First-principles data

UPt5 [F-43m]; PBEsol; density of electronic states g(E) within roughly 0.4 eV on either side of the Fermi level: 1.356 states/eV per atom; spin polarisation in the vicinity of the Fermi level: 47.53 %; largest local magnetic moment (spin contribution): 0.758 μ_B
rhombohedral Pt₆Sr₂BSb [R3̄m, rhombohedral], Ga atom occupying a B lattice site, substituted fraction x = 1/4; HSE12; density of electronic states g(E) within roughly 0.4 eV on either side of the Fermi level: 0.323 states/eV per atom
Ag12InAu3 [Im-3m]; r²SCAN; density of electronic states g(E) within roughly 0.4 eV on either side of the Fermi level: 0.248 states/eV per atom; energy relative to the composition-weighted average of Ag₃In and Ag₃Au in their Pm3̄m forms: -2.757 meV per atom
HfRuCo2B [P2/m], Ir substituting for Ru, 1 in 6; vdW-DF2; density of electronic states g(E) within roughly 0.4 eV on either side of the Fermi level: 0.489 states/eV per atom; spin polarisation in the vicinity of the Fermi level: -28.74 %; net spin magnetisation per cell: 4.553 μ_B; largest local magnetic moment (spin contribution): 0.433 μ_B
hexagonal titanium gallium nitride Ti₃GaN₂ [P6₃/mmc, hexagonal], C atom occupying a N lattice site, substituted fraction x = 1/16; OFR2; density of electronic states g(E) within roughly 0.4 eV on either side of the Fermi level: 0.480 states/eV per atom
orthorhombic CaAg₂ intermetallic [Imma, orthorhombic], neutral Ca vacancy defect, 24 atoms per supercell; r2SCAN+D4; density of electronic states g(E) within roughly 0.4 eV on either side of the Fermi level: 0.348 states/eV per atom
Ta2V3Ni [R-3m], Mn substituting for Ta, 1 in 8; PBEsol; density of electronic states g(E) within roughly 0.4 eV on either side of the Fermi level: 1.118 states/eV per atom; spin polarisation in the vicinity of the Fermi level: -1.28 %; net spin magnetisation per cell: 2.518 μ_B; largest local magnetic moment (spin contribution): 2.753 μ_B
Ag16Al15Sn [R3m]; r²SCAN (remark: doubtful); density of electronic states g(E) within roughly 0.4 eV on either side of the Fermi level: 0.262 states/eV per atom
monoclinic In₇AlP₂Sb₆ [Pm, monoclinic]; HSE06; density of electronic states g(E) within roughly 0.4 eV on either side of the Fermi level: 0.038 states/eV per atom
HfMn4In [F-43m]; HSE06; density of electronic states g(E) within roughly 0.4 eV on either side of the Fermi level: 0.371 states/eV per atom; spin polarisation in the vicinity of the Fermi level: 11.50 %; largest local magnetic moment (spin contribution): 3.548 μ_B
tetragonal NbPd₄ intermetallic [I4/m, tetragonal], neutral Nb vacancy defect, 40 atoms per supercell; r2SCAN+SOC; density of electronic states g(E) within roughly 0.4 eV on either side of the Fermi level: 0.726 states/eV per atom
hexagonal Y₆RhIn₂ intermetallic [P6̄2m, hexagonal], neutral Y-on-In antisite, 27 atoms per supercell; v2-sregTM; density of electronic states g(E) within roughly 0.4 eV on either side of the Fermi level: 1.306 states/eV per atom
tetragonal strontium ruthenium zinc oxide Sr₂RuZnO₆ [I4/m, tetragonal]; r²SCAN; density of electronic states g(E) within roughly 0.4 eV on either side of the Fermi level: 0.324 states/eV per atom; spin polarisation in the vicinity of the Fermi level: 96.40 %; largest local magnetic moment (spin contribution): 1.208 μ_B
orthorhombic silver bismuth selenide Ag₃BiSe₄ [Pmn2₁, orthorhombic], neutral Ag vacancy defect (site 1 of 2), 32 atoms per supercell; HSE06 (remark: doubtful: the cells may differ in a second way, such as a distortion that only some of them made, so their differences needn't come from the stated change); density of electronic states g(E) within roughly 0.4 eV on either side of the Fermi level: 0.415 states/eV per atom
orthorhombic tantalum niobium tungsten sulfide TaNb₂WS₈ [Pmm2, orthorhombic], Br atom occupying a S lattice site (next to 1 Nb and 2 Ta), substituted fraction x = 1/16; rVV10; density of electronic states g(E) within roughly 0.4 eV on either side of the Fermi level: 0.471 states/eV per atom
hexagonal lanthanum tin chloride La₅Sn₃Cl [P6₃/mcm, hexagonal], Se atom occupying a Cl lattice site, substituted fraction x = 1/4; LDA; density of electronic states g(E) within roughly 0.4 eV on either side of the Fermi level: 0.773 states/eV per atom
monoclinic Pt₂Rb₈AsP₃ [Cm, monoclinic]; PBEsol; density of electronic states g(E) within roughly 0.4 eV on either side of the Fermi level: 0.690 states/eV per atom; energy relative to the composition-weighted average of Rb₄PtAs₂ and Rb₄PtP₂ in their R3̄m forms: -0.094 meV per atom
orthorhombic Y₂Pd₄CuGa₃ intermetallic [C222, orthorhombic]; HSEsol; density of electronic states g(E) within roughly 0.4 eV on either side of the Fermi level: 0.389 states/eV per atom
orthorhombic copper germanium sulfide (Cu₂GeS₃) [Imm2, orthorhombic], As atom occupying a Ge lattice site, substituted fraction x = 1/5; r²SCAN; density of electronic states g(E) within roughly 0.4 eV on either side of the Fermi level: 0.297 states/eV per atom
orthorhombic TaIr intermetallic [Pmma, orthorhombic], Ge atom occupying an Ir lattice site (site 1 of 2), substituted fraction x = 1/12; r2SCAN+D3(BJ)-ATM; density of electronic states g(E) within roughly 0.4 eV on either side of the Fermi level: 0.685 states/eV per atom
tetragonal Al₈Ir₄Ru₁₁CoTi₈ [I4mm, tetragonal]; optB88-vdW; density of electronic states g(E) within roughly 0.4 eV on either side of the Fermi level: 0.297 states/eV per atom
tetragonal Ni₉Si₂Sb [P4/mmm, tetragonal], neutral Sb-on-Si antisite, 48 atoms per supercell; PBEsol (remark: doubtful: the average over energy may be far from the value at the Fermi level itself, and can even change the other way); density of electronic states g(E) within roughly 0.4 eV on either side of the Fermi level: 0.591 states/eV per atom
CaSc2Zr3N6 [P-1], neutral H interstitial, 36-atom cell; r2SCAN+D3(BJ)-ATM; density of electronic states g(E) within roughly 0.4 eV on either side of the Fermi level: 0.175 states/eV per atom
L12 TaCo3 [Pm-3m], In substituting for Co, 1 in 24; r²SCAN; density of electronic states g(E) within roughly 0.4 eV on either side of the Fermi level: 0.777 states/eV per atom
Hf3VC2As2 [P3m1]; HISS; density of electronic states g(E) within roughly 0.4 eV on either side of the Fermi level: 0.315 states/eV per atom
cubic LaYAuZn intermetallic [F4̄3m, cubic], neutral La-on-Au antisite, 32 atoms per supercell; r2SCAN+SOC; density of electronic states g(E) within roughly 0.4 eV on either side of the Fermi level: 0.816 states/eV per atom
monoclinic hafnium zirconium tantalum sulfide Hf₂ZrTaS₈ [Cm, monoclinic], As atom occupying a S lattice site (site 6 of 8), substituted fraction x = 1/16; HSE06+D3(BJ); density of electronic states g(E) within roughly 0.4 eV on either side of the Fermi level: 0.175 states/eV per atom
tetragonal calcium platinum aluminum germanide CaPt₂AlGe [P4/nmm, tetragonal], Pb atom occupying an Al lattice site, doped with 10% lead; r2SCAN+SOC; density of electronic states g(E) within roughly 0.4 eV on either side of the Fermi level: 0.502 states/eV per atom
monoclinic titanium vanadium antimonide Ti₁₀VSb₅ [C2, monoclinic]; HSE06; density of electronic states g(E) within roughly 0.4 eV on either side of the Fermi level: 0.619 states/eV per atom
trigonal Mg₆PtIn₂ intermetallic [P31m, trigonal]; SG4; density of electronic states g(E) within roughly 0.4 eV on either side of the Fermi level: 0.365 states/eV per atom
monoclinic zirconium niobium carbide Zr₅NbC₆ [C2/m, monoclinic]; rev-vdW-DF2; density of electronic states g(E) within roughly 0.4 eV on either side of the Fermi level: 0.225 states/eV per atom
monoclinic ZrCu₇Al₅ intermetallic [C2, monoclinic], neutral Al vacancy defect (next to 6 Al, 7 Cu and 1 Zr), 26 atoms per supercell; HSE06; density of electronic states g(E) within roughly 0.4 eV on either side of the Fermi level: 0.297 states/eV per atom